First-principles data

According to r2SCAN+rVV10, a surface O atom (bonded to H and Hf, and to Si of the adsorbate; donating an H bond to Cl; 0.1 Å below the adsorbate-free surface's top heavy atom; one of 2 alike) beside intact adsorbed Si2Cl6 on amorphous HfO2 with 6.7 OH per nm² (coverage 0.84 per nm²) (remark: one small patch, and a learned potential made the glass; at best metastable, as a reacted form is lower) has a r(O-H) of 0.98 Å, a r(O-Hf) of 2.18 Å, an O(surface)-Si(adsorbate) bond distance of 1.81 Å and a H···Cl distance of the donated hydrogen bond of 2.18 Å.